Calculated properties

Sc2TaN3 (Pnma) | r2SCAN | 450 nm reflectance 15 % | 550 nm reflectance 76 % | 633 nm reflectance 84 % | 650 nm reflectance 85 %
PdHf5Sb3 (P63/mcm, no. 193) | r2SCAN | 450 nm reflectance 45 % | 550 nm reflectance 53 % | 633 nm reflectance 54 % | 650 nm reflectance 54 %
Mg9ZnIn2 (P4/mmm) | r2SCAN | 450 nm reflectance 84 % | 550 nm reflectance 82 % | 633 nm reflectance 87 % | 650 nm reflectance 87 %
Ni12Zr2P7 (P-6, no. 174) | r2SCAN | 450 nm reflectance 42 % | 550 nm reflectance 46 % | 633 nm reflectance 48 % | 650 nm reflectance 48 %